According to optB88-vdW//rev-vdW-DF2, SiH2Cl2* → SiHCl2* + H* on I-precovered, Si-terminated NbSi2(10-12) (5.2 I/nm²) (surface cell area 1.53 nm²) (remark: the same calculation in rev-vdW-DF2 missed its lab check on clean surfaces' barriers; the layer rearranges into a higher form than its reference, and a lower one may exist; the barrier may be far too high, as the top wasn't joined to the reactant; no saddle, as the path falls straight to the products) has an energy of the proposed path's top above the separately adsorbed products of 0.81 eV. At the RPBE//rev-vdW-DF2 level, the SiH2CH3–H bond-breaking step SiH3CH3* → SiH2CH3* + H* on Si-terminated CoSi2(111) with 6.3 CH2CHCH2 nm⁻² preadsorbed (surface cell area 1.12 nm²) (remark: the surface itself rearranges; the layer rearranges into a higher form than its reference, and a lower one may exist; the search may have missed a lower arrangement of the layer; no saddle was found on the path) shows an energy of the proposed path's top above the separately adsorbed products of 1.58 eV. According to r²SCAN+rVV10//rev-vdW-DF2, the reaction H2* → 2 H* on Ru(0001) precovered with 3.1 Me-amd per nm² (1.59 nm² cell, Me-amd: N,N'-dimethylacetamidinate) (remark: the same calculation in rev-vdW-DF2 missed its lab check on clean surfaces' barriers; no saddle was found on the path) has an energy of the proposed path's top above the separately adsorbed products of 0.94 eV and an energy of the proposed path's top relative to the gas-phase reactant of -0.46 eV. At the optB88-vdW//rev-vdW-DF2 level, Ti–Cl bond cleavage in TiCl* on Al-terminated Al3Ti(110) precovered to 5.7 Al(CH3) per nm² (surface cell area 1.4 nm²) (remark: the same calculation in rev-vdW-DF2 missed its lab check on clean surfaces' barriers; the layer rearranges into a lower form than its reference; an adsorbed state may be short-lived; the layer has a lower arrangement that the search missed; the search may have missed a lower arrangement of the layer; no saddle, and the path may rise further) shows an energy of the proposed path's top above the separately adsorbed products of 0.60 eV. At the RPBE//rev-vdW-DF2 level, O3(a) → O2(a) + O(a) on the Rh(211) surface with a preadsorbed oxygen density of 7.5 atoms/nm² (surface cell area 1.07 nm²) (remark: an adsorbed state may be short-lived; the layer rearranges into a higher form than its reference, and a lower one may exist; no saddle, as the path falls straight to the products) shows an energy of the proposed path's top above the separately adsorbed products of 2.14 eV.